Calculated properties

compound, system, functional, remark, O K-edge XAS peak cross-section (1st of 3 peaks) [Mb], "σ_peak (O K-edge, 2nd of 3 peaks) [Mb]", maximum cross-section of the 3rd of 3 peaks in the O K-edge absorption spectrum [Mb]
amorphous InGaZnO4 (cooled at 270 K/ps), "O atom (neighbours Ga at 1.93 Å (which has 4 O), Ga at 2.00 Å (6 O), In at 2.23 Å (5 O), In at 2.55 Å (5 O); 2.48 Å from the defect) at an O vacancy (charge 0; the missing O was bonded to 1 In, 1 Ga and 2 Zn; nearest metals Zn at 1.8 Å, Ga at 1.9 Å, In at 2.0 Å, Zn at 2.5 Å and Zn at 3.7 Å), 1 eV broadening, energy scale calibrated to ZnO's measured peak", r2SCAN with half a core hole, not checked against measurements; a learned potential made the glass, 0.74, 0.93, 0.97